Calculated properties

Zr5Sn3Si (P63/mcm), (0001) surface, ending in half a plane of Zr2Si over Zr3Sn3 by r2SCAN → surface energy 1.71 J/m²
MgZn2-type Os<sub>2</sub>Sm, (10-10) slab, Sm<sub>2</sub>Os termination above 2 Os by r2SCAN → surface energy 2.00 J/m²
scheelite strontium tungstate, (112) slab, O termination above O by r2SCAN → surface energy 0.64 J/m²
Os<sub>2</sub>BaP<sub>2</sub> (I4/mmm), (001) slab, a half-occupied layer of Ba termination above P by r2SCAN → surface energy 0.74 J/m²
Sn<sub>2</sub>Ni<sub>2</sub>La (I4/mmm), (103) slab, Ni termination above Sn by r2SCAN → surface energy 0.78 J/m²
pyroxene-type GaBiO<sub>3</sub>, (012) slab, 2 O termination above BiGa by r2SCAN → surface energy 0.71 J/m²
Al<sub>4</sub>GaAu<sub>3</sub>Sr<sub>2</sub> (P-4m2), (112) slab, AuAl termination above Sr<sub>2</sub>AuGaAl<sub>2</sub> by r2SCAN → surface energy 0.91 J/m²
Al<sub>13</sub>Mn<sub>2</sub> (P-1), (010) slab, Al termination above MnAl<sub>2</sub> by r2SCAN → surface energy 1.26 J/m²
platinum digermanide (PtGe<sub>2</sub>) (Pnnm), (110) slab, Ge termination above Ge and 2 Pt by r2SCAN → surface energy 0.99 J/m²
Ga<sub>3</sub>LaSr (Cmcm), (130) slab, Ga termination above Ga and La by r2SCAN → surface energy 1.13 J/m²
SnTa<sub>6</sub>Sb (Pm-3), (100) slab, a half-occupied layer of Ta<sub>2</sub>Sb termination above Ta by r2SCAN → surface energy 2.28 J/m²
GaSrH<sub>5</sub> (Pnma), (001) slab, Sr termination above 2 H by r2SCAN → surface energy 0.40 J/m²
BaCaAu3 (Cmcm), (131) surface, ending in 2 Au over CaAu by r2SCAN → surface energy 0.55 J/m²
Mn<sub>2</sub>Sr<sub>2</sub>BaSi<sub>4</sub>O<sub>14</sub> (C2), (100) slab, a half-occupied layer of BaMn<sub>2</sub> termination above 2 O by r²SCAN+U → surface energy 1.55 J/m²
SnMnCa (P4/nmm), (101) slab, Sn termination above Mn by r2SCAN → surface energy 1.23 J/m²
Ga<sub>2</sub>InMg<sub>2</sub> (P4/mbm), (210) slab, a half-occupied layer of In termination above Ga by r2SCAN → surface energy 0.61 J/m²
ScVPt2Sn2 (Pmn21), (010) surface, ending in ScSn over Pt by r2SCAN → surface energy 1.51 J/m²
Ga<sub>9</sub>Pt<sub>2</sub>Y<sub>3</sub> (Immm), (011) slab, a half-occupied layer of Ga termination above Ga and Y by r2SCAN → surface energy 1.11 J/m²
C<sub>10</sub>H<sub>13</sub>O<sub>11</sub>Pr (P-1), (111) slab, H termination above H<sub>2</sub>O by r²SCAN+rVV10 → surface energy 0.32 J/m²
AgHf (P4/nmm), (100) slab, a half-occupied layer of AgHf termination above AgHf by r2SCAN → surface energy 2.01 J/m²
MgCuLaSe<sub>3</sub> (P2<sub>1</sub>/m), (001) slab, Se termination above MgSe by r2SCAN → surface energy 0.39 J/m²
PdSmP (P6<sub>3</sub>/mmc), (10-10) slab, a half-occupied layer of Sm termination above PdP by r2SCAN → surface energy 1.67 J/m²
La3InO6 (Cmc21), (100) surface, ending in half a plane of O over La, half a plane of O and LaInO2 by r2SCAN → surface energy 1.04 J/m²
galena (PbS) (Fm-3m), (100) surface, ending in PbS over PbS by r²SCAN+rVV10 → surface energy 0.38 J/m²